Crystal & Symmetry & Functional & Result \\
\hline
Na4GeO3 & Cc & DFT (r2SCAN) & effective electron mass at 9° to the [10$\bar{1}$] direction 0.96 mₑ; effective electron mass at 10° to the [101] direction 1.3 mₑ \\
rhombohedral Lu$_2$CCl$_2$ & R$\bar{3}$m & r2SCAN+rVV10 & in-plane electron effective mass m*$_{ab}$ 0.34 mₑ \\